Calculated properties

crystal & space group & lab value & method & remark & energy of formation [eV per atom] \\
\hline
Sn$_2$ZrTiO$_6$ (tin zirconium titanium oxide) & P4mm & - & revTPSS & - & -2.39 \\
GaB$_3$N$_3$As & Pmm2 & - & PBE+D3(BJ) & - & -0.16 \\
GeSi$_3$C$_3$Sn & R3m & - & PBE & doubtful: it includes the strain energy of another functional's geometry & 0.39 \\
TiWO5 & I4mm & - & PBEsol & doubtful: it includes the strain energy of another functional's geometry & -2.40 \\
α-SnSe & Pnma & formation enthalpy -94.1 kJ/mol (298 K) & r2SCAN+rVV10 & - & -0.48 \\
SnCdO$_2$ (tin cadmium oxide) & Aem2 & - & LDA & doubtful: it includes the strain energy of another functional's geometry & -1.12 \\
Mg$_2$YVO$_6$ (magnesium yttrium vanadium oxide) & Cmcm & - & PBE+U & - & -3.01 \\
BNO$_4$ & P3$_1$21 & - & SevenNet-0 (machine-learned potential) & - & -0.66 \\
SnMoS$_4$ (tin molybdenum sulfide) & Imma & - & PBEsol & - & -0.47 \\
Li$_2$PdH$_2$ (lithium palladium hydride) & I4/mmm & - & LDA & doubtful: it includes the strain energy of another functional's geometry & -0.52 \\
AlTiSc2O6 & P4/mmm & - & SevenNet-l3i5 (machine-learned potential) & - & -2.74 \\
TiPtSe4 & P2/m & - & r2SCAN+rVV10 & doubtful: it includes the strain energy of another functional's geometry & -0.78 \\